{"formula": "NbTa2C2", "sg": "R-3m", "xc": "HSE", "formation energy [eV/atom]": -0.77}
{"formula": "W₄Nb₃", "sg": "R3̄m", "xc": "r²SCAN", "resistivity from phonons at 300 K (in the basal plane) [μΩ cm]": 4.797, "resistivity from phonons at 300 K (along c) [μΩ cm]": 5.225, "electron-phonon coupling constant λ": 0.208, "electrons' mean free path at 300 K [nm]": 19.86}